{"formula": "Ge–Si bond oxidation in Ge(SiH₃)(OH)₂-SiH₃ (SiGe cluster model) by aqueous H₂SO₅", "case": "3 further explicit waters, etchant at 1 mol/L, its parts already together, multistep oxidation", "xc": "ωB97M-V/SMD//B3LYP-D4", "remark": "this method missed its lab check", "free energy of the pre-reaction complex with respect to the isolated reactants at 25 °C [kJ mol⁻¹]": 6.5, "ΔG at 25 °C from the separated reactants to the first transition state (Ge–O bond formation with hydrogen transfer) [kJ mol⁻¹]": 37.7, "Gibbs free energy of the intermediate (adduct) relative to the separated reactants at 25 °C [kJ mol⁻¹]": 10.2, "relative Gibbs energy of TS2 at 25 °C (forming Si–O, breaking Ge–Si and O–O, transferring H, separated reactants = 0) [kJ mol⁻¹]": 94.3, "G_rel of the product complex (25 °C, reference: infinitely separated reactants) [kJ mol⁻¹]": -458.1}